First-principles data

a tetragonal B2CS(102) slab (space group I-42d, no. 122) (outermost layer B, subsurface B2C2S2, from the bulk band edges) was studied in r2SCAN, where its electron affinity equals 3.91 eV. a tetragonal Ag2GeHgS4(001) slab (space group I-42m, no. 121) (outermost layer half a layer of Ag, subsurface 2 S, from the bulk band edges) was studied in r2SCAN, where its electron affinity equals 4.71 eV. Within r²SCAN+U, the (100) surface of GeVO4 (space group I41md) (ending in O over GeVO2, from the bulk band edges) is found to have an electron affinity of 5.42 eV. Within HSE06, the (100) surface of TlF3 (space group Pnma) (ending in F over 2 F, Tl and F, from the bulk band edges) is found to have an electron affinity of 8.58 eV. Within r2SCAN, a tetragonal FNdSe(101) slab (space group P4/nmm, no. 129) (outermost layer Se, subsurface F, from the bulk band edges) (remark: 4f levels left out) is found to have an electron affinity of 4.52 eV. The (101) surface of Hf3Ni4Sb4 (space group I-42m) (ending in Ni over HfSb and Ni, from the bulk band edges) was studied in HSE06, where its electron affinity equals 3.66 eV. an orthorhombic Gd5O12Y3(011) slab (space group I212121, no. 24) (outermost layer GdO2, subsurface Y2O2, from the bulk band edges) was studied in HSE06, where its electron affinity equals 0.51 eV. Within HSE06, an orthorhombic Ba3LiO9Ru2(001) slab (space group Cmcm, no. 63) (outermost layer half a layer of Li, subsurface BaO3, from the bulk band edges) is found to have an electron affinity of 4.09 eV. an orthorhombic MgCl2·H2O(001) slab (space group Pnma, no. 62) (outermost layer H, subsurface O, from the bulk band edges) was studied in r²SCAN+rVV10, where its electron affinity equals 0.72 eV. Within r2SCAN, the (100) surface of cubic LaAlO3 (space group Pm-3m) (ending in half a plane of LaO over AlO2, from the bulk band edges) is found to have an electron affinity of 0.15 eV. Within r2SCAN, a rhombohedral neodymium formate(11-20) slab (space group R3m, no. 160) (outermost layer O, subsurface H, C and O, from the bulk band edges) (remark: 4f levels left out) is found to have an electron affinity of 2.21 eV. a monoclinic Al2S2Se2Zn(001) slab (space group C2, no. 5) (outermost layer half a layer of AlSe2, subsurface ZnAlS2, from the bulk band edges) was studied in HSE06, where its electron affinity equals 3.81 eV. Within HSE06, the (110) surface of C6H12Cl2GeSe2 (space group Cmc21) (ending in H over Ge, from the bulk band edges) is found to have an electron affinity of 1.86 eV. an orthorhombic InLa3O6(100) slab (space group Cmc21, no. 36) (outermost layer half a layer of O, subsurface La, half a layer of O and LaInO2, from the bulk band edges) was studied in r2SCAN, where its electron affinity equals 2.42 eV. Within r²SCAN+U, a monoclinic nickel pyrovanadate(001) slab (space group P21/c, no. 14) (outermost layer O (out of NiVO), subsurface half a layer of O, NiV (out of NiVO) and O, from the bulk band edges) is found to have an electron affinity of 5.41 eV. Within HSE06, a monoclinic Bi2O2Se3Sr2(010) slab (space group C2/m, no. 12) (outermost layer Se (out of Bi2O2Se3Sr2), subsurface Sr2Bi2O2Se2 (out of Bi2O2Se3Sr2) and Bi2O2Se3Sr2, from the bulk band edges) is found to have an electron affinity of 3.59 eV.